Simulation summary

| crystal | symmetry | case | theory | remark | highest Γ-point phonon frequency [cm⁻¹] |
|---|---|---|---|---|---|
| AgLi2AsS4 | I-42m | (100)-plane biaxial strain: +3% | GGA-PBEsol | without LO-TO splitting | 384 |